MgCdSSe (P3m1), +1% biaxial strain in the (11-20) plane by PBE -> volume 26.6 Å³/atom
titanium tungsten silicide (TiWSi4) (Amm2) by MACE-MPA-0 (machine-learned potential) (remark: doubtful: it relaxed to a cell whose proportions differ from the given one's by over 8%) -> bulk modulus 141 GPa
gallium vanadium sulfide (GaVS4) (Cmcm), -1.6% biaxial strain in the (001) plane by PBEsol -> longest distance from V to its first shell of neighbours 2.205 Å, strain normal to the (001) plane 0.817 %
Pt4SSe5Te2 (P3m1) by PBE (remark: doubtful: it includes the strain energy of another functional's geometry) -> energy of formation -0.31 eV/atom
zinc indium tin oxide (ZnIn2SnO6) (P-6m2), at 10 GPa by HSE06 -> calculated smallest direct gap 0.330 eV
tantalum vanadium oxide (Ta3VO10) (Amm2), +3% shear strain between [001] and [100] by PET-OMat-S (machine-learned potential) -> energy relative to the unstrained cell 0.010 meV/atom, shear stress 0.050 GPa
magnesium tin nitride (MgSnN2) (P3m1) by r2SCAN -> lowest optical phonon at the zone centre (negative if imaginary) 134.8 cm⁻¹
tungsten selenide (WSe2), sheet, +2% biaxial strain in its plane by PBE -> electron affinity 3.85 eV